Simulation summary

Calculations on TaOsP (space group P$\bar{6}$2m) with PET-MAD-S 1.6 (machine-learned potential) yield a G$_H$ of 98.26 GPa, an E$_{VRH}$ of 261.4 GPa, an elastic stiffness coefficient c$_{11}$ of 464.0 GPa, an elastic stiffness coefficient c$_{12}$ of 206.7 GPa, an elastic stiffness coefficient c$_{13}$ of 164.9 GPa and an elastic stiffness coefficient c$_{33}$ of 343.9 GPa.

Calculations on V$_2$RhC (space group R3m) with PET-OMAD-S (machine-learned potential) yield a G$_H$ of 106.5 GPa, an E$_{VRH}$ of 279.2 GPa, an elastic stiffness coefficient c$_{11}$ of 407.6 GPa, an elastic stiffness coefficient c$_{12}$ of 142.4 GPa, an elastic stiffness coefficient c$_{13}$ of 169.1 GPa and an elastic stiffness coefficient c$_{33}$ of 435.2 GPa.

Calculations on ordered Ba$_{0.25}$Ca$_{0.75}$Se (space group Pm$\bar{3}$m) with PET-OMAD-S (machine-learned potential) yield a G$_H$ of 28.25 GPa, an E$_{VRH}$ of 70.91 GPa, a highest zone-center phonon frequency of the computed cell of 191.2 1/cm, an enthalpy of mixing ΔH$_{mix}$ from the Fm$\bar{3}$m end members BaSe and CaSe of 93.18 meV per atom, a VRH Poisson's ratio of 0.255 and a polycrystalline longitudinal elastic wave velocity v$_l$ of 4.529 km s⁻¹.

With MACE-MPA-0 (machine-learned potential), we obtain for TiV$_5$ (space group C2/m) a G$_H$ of 33.85 GPa, an E$_{VRH}$ of 93.80 GPa, a VRH Poisson's ratio of 0.386, a polycrystalline longitudinal elastic wave velocity v$_l$ of 5.499 km s⁻¹, a transverse acoustic velocity v$_T$ in polycrystalline form of 2.374 km s⁻¹ and a θ$_D$ from elastic constants of 331.8 K.

With PET-MAD-S 1.6 (machine-learned potential), we obtain for LiCuHgSiS$_4$ (space group I$\bar{4}$) a G$_H$ of 24.37 GPa, an E$_{VRH}$ of 64.02 GPa, an elastic stiffness coefficient c$_{11}$ of 81.36 GPa, an elastic stiffness coefficient c$_{12}$ of 51.22 GPa, an elastic stiffness coefficient c$_{13}$ of 45.60 GPa and an elastic stiffness coefficient c$_{33}$ of 70.39 GPa.

Calculations on ScHf2Rh3 (space group P4/mmm) with PET-OMAD-S (machine-learned potential) (remark: doubtful: it relaxed to a cell whose proportions differ from the given one's by over 8%) yield a G$_H$ of 28.68 GPa, an E$_{VRH}$ of 81.13 GPa, an elastic stiffness coefficient c$_{11}$ of 171.6 GPa, an elastic stiffness coefficient c$_{12}$ of 152.8 GPa, an elastic stiffness coefficient c$_{13}$ of 151.7 GPa and an elastic stiffness coefficient c$_{33}$ of 166.5 GPa.

Calculations on ZrTi3Sb2P2 (space group P3m1) with PET-OMat-S (machine-learned potential) yield a G$_H$ of 64.23 GPa, an E$_{VRH}$ of 162.0 GPa, an elastic stiffness coefficient c$_{11}$ of 171.7 GPa, an elastic stiffness coefficient c$_{12}$ of 64.75 GPa, an elastic stiffness coefficient c$_{13}$ of 93.51 GPa and an elastic stiffness coefficient c$_{33}$ of 176.7 GPa.

Calculations on RhNiCuAl$_3$ (space group Amm2) with MACE-MPA-0 (machine-learned potential) yield a G$_H$ of 57.38 GPa, an E$_{VRH}$ of 152.3 GPa, a VRH Poisson's ratio of 0.327, a polycrystalline longitudinal elastic wave velocity v$_l$ of 5.920 km s⁻¹, a transverse acoustic velocity v$_T$ in polycrystalline form of 3.002 km s⁻¹ and a θ$_D$ from elastic constants of 422.8 K.

Calculations on Mg$_2$Hg$_2$Te$_3$Se (space group Fmm2) with B3LYP+SOC yield a G$_H$ of 15.25 GPa, an E$_{VRH}$ of 40.10 GPa, a highest zone-center phonon frequency of the computed cell of 255.9 1/cm, an enthalpy of mixing ΔH$_{mix}$ from the P$\bar{4}$m2 end members MgHgTe$_2$ and MgHgSe$_2$ of 6.751 meV per atom, a VRH Poisson's ratio of 0.315 and a polycrystalline longitudinal elastic wave velocity v$_l$ of 3.189 km s⁻¹.

With MACE-MPA-0 (machine-learned potential), we obtain for Sn4Se5 (space group I4/m) a G$_H$ of 16.86 GPa, an E$_{VRH}$ of 43.81 GPa, an elastic stiffness coefficient c$_{11}$ of 66.53 GPa, an elastic stiffness coefficient c$_{12}$ of 19.29 GPa, an elastic stiffness coefficient c$_{13}$ of 17.53 GPa and an elastic stiffness coefficient c$_{33}$ of 87.24 GPa.

With PET-OMAD-S (machine-learned potential), we obtain for Mg$_3$RhCd$_2$ (space group P4/mmm) a G$_H$ of 31.90 GPa, an E$_{VRH}$ of 82.33 GPa, an elastic stiffness coefficient c$_{11}$ of 100.1 GPa, an elastic stiffness coefficient c$_{12}$ of 53.44 GPa, an elastic stiffness coefficient c$_{13}$ of 54.69 GPa and an elastic stiffness coefficient c$_{33}$ of 72.63 GPa.

Calculations on Fe7Ni (space group R-3m) with SevenNet-l3i5 (machine-learned potential) yield a G$_H$ of 63.70 GPa, an E$_{VRH}$ of 168.0 GPa, an elastic stiffness coefficient c$_{11}$ of 255.3 GPa, an elastic stiffness coefficient c$_{12}$ of 104.4 GPa, an elastic stiffness coefficient c$_{13}$ of 82.97 GPa and an elastic stiffness coefficient c$_{33}$ of 341.2 GPa.

With rigid-ion Morse (force field), we obtain for LiScSn$_2$O$_6$ (space group R3) a G$_H$ of 92.75 GPa, an E$_{VRH}$ of 233.7 GPa, an elastic stiffness coefficient c$_{11}$ of 291.7 GPa, an elastic stiffness coefficient c$_{12}$ of 103.1 GPa, an elastic stiffness coefficient c$_{13}$ of 102.5 GPa and an elastic stiffness coefficient c$_{33}$ of 262.1 GPa.

With Stillinger-Weber (force field), we obtain for Hg$_3$S$_2$Te (space group P6$_3$mc) a G$_H$ of 17.57 GPa, an E$_{VRH}$ of 47.70 GPa, an elastic stiffness coefficient c$_{11}$ of 76.02 GPa, an elastic stiffness coefficient c$_{12}$ of 44.41 GPa, an elastic stiffness coefficient c$_{13}$ of 43.00 GPa and an elastic stiffness coefficient c$_{33}$ of 90.27 GPa.

With PBEsol, we obtain for InGa5As6 (space group P31m) a G$_H$ of 38.82 GPa, an E$_{VRH}$ of 97.50 GPa, a highest zone-center phonon frequency of the computed cell of 267.3 1/cm, an enthalpy of mixing ΔH$_{mix}$ from the P63mc end members InAs and GaAs of 6.132 meV per atom, a VRH Poisson's ratio of 0.256 and a Vickers hardness (empirical model) of 5.862 GPa.

Calculations on ordered CdAs$_{0.5}$P$_{1.5}$ (space group C2) with PET-MAD-S 1.6 (machine-learned potential) yield a G$_H$ of 23.86 GPa, an E$_{VRH}$ of 60.61 GPa, a highest zone-center phonon frequency of the computed cell of 423.1 1/cm, an enthalpy of mixing ΔH$_{mix}$ from the I4122 end members CdAs$_2$ and CdP$_2$ of 9.786 meV per atom, a VRH Poisson's ratio of 0.270 and a polycrystalline longitudinal elastic wave velocity v$_l$ of 4.028 km s⁻¹.

Calculations on LaNiCuGa (space group R3m) with MACE-MPA-0 (machine-learned potential) yield a G$_H$ of 28.53 GPa, an E$_{VRH}$ of 75.72 GPa, an elastic stiffness coefficient c$_{11}$ of 128.5 GPa, an elastic stiffness coefficient c$_{12}$ of 60.66 GPa, an elastic stiffness coefficient c$_{13}$ of 47.22 GPa and an elastic stiffness coefficient c$_{33}$ of 99.32 GPa.

With r2SCAN, we obtain for CoIr$_3$Pt$_8$ (space group C2/m) (remark: doubtful) a G$_H$ of 108.5 GPa, an E$_{VRH}$ of 288.7 GPa, a highest zone-center phonon frequency of the computed cell of 205.2 1/cm, an enthalpy of mixing ΔH$_{mix}$ from the Immm end members IrPt$_2$ and CoPt$_2$ of -22.61 meV per atom, a VRH Poisson's ratio of 0.330 and a polycrystalline longitudinal elastic wave velocity v$_l$ of 4.557 km s⁻¹.

With PET-OMat-S+D3(BJ) (machine-learned potential), we obtain for ordered HgTe$_{0.25}$S$_{0.75}$ (space group P$\bar{4}$3m) a G$_H$ of 13.03 GPa, an E$_{VRH}$ of 35.96 GPa, a highest zone-center phonon frequency of the computed cell of 244.0 1/cm, an enthalpy of mixing ΔH$_{mix}$ from the F$\bar{4}$3m end members HgTe and HgS of 18.85 meV per atom, a VRH Poisson's ratio of 0.379 and a polycrystalline longitudinal elastic wave velocity v$_l$ of 2.976 km s⁻¹.

With vdW-DF-cx, we obtain for Na$_3$AgI$_3$Br (space group Pm$\bar{3}$m) a G$_H$ of 11.20 GPa, an E$_{VRH}$ of 28.96 GPa, an elastic stiffness coefficient c$_{11}$ of 48.11 GPa, an elastic stiffness coefficient c$_{12}$ of 10.88 GPa and an elastic stiffness coefficient c$_{44}$ of 7.87 GPa.

With PET-OMat-S (machine-learned potential), we obtain for PtNiCu$_2$ (space group P4/mmm) a G$_H$ of 63.54 GPa, an E$_{VRH}$ of 170.6 GPa, an elastic stiffness coefficient c$_{11}$ of 228.3 GPa, an elastic stiffness coefficient c$_{12}$ of 157.5 GPa, an elastic stiffness coefficient c$_{13}$ of 156.2 GPa and an elastic stiffness coefficient c$_{33}$ of 224.3 GPa.

Calculations on Mo$_6$AgNi (space group Pm$\bar{3}$) with PBEsol yield a G$_H$ of 86.68 GPa, an E$_{VRH}$ of 233.5 GPa, an elastic stiffness coefficient c$_{11}$ of 472.3 GPa, an elastic stiffness coefficient c$_{12}$ of 145.7 GPa, an elastic stiffness coefficient c$_{44}$ of 55.09 GPa and a VRH Poisson's ratio of 0.347.

Calculations on NaLiSnO$_3$ (space group C2) with PBEsol yield a G$_H$ of 26.39 GPa, an E$_{VRH}$ of 69.50 GPa, a highest zone-center phonon frequency of the computed cell of 677.5 1/cm, a VRH Poisson's ratio of 0.317, a polycrystalline longitudinal elastic wave velocity v$_l$ of 4.936 km s⁻¹ and a transverse acoustic velocity v$_T$ in polycrystalline form of 2.556 km s⁻¹.

Calculations on ordered GaAs$_{0.8}$Sb$_{0.2}$ (space group R3m) with GFN1-xTB (tight binding) yield a G$_H$ of 25.09 GPa, an E$_{VRH}$ of 65.45 GPa, an elastic stiffness coefficient c$_{11}$ of 91.34 GPa, an elastic stiffness coefficient c$_{12}$ of 41.40 GPa, an elastic stiffness coefficient c$_{13}$ of 32.25 GPa and an elastic stiffness coefficient c$_{33}$ of 107.1 GPa.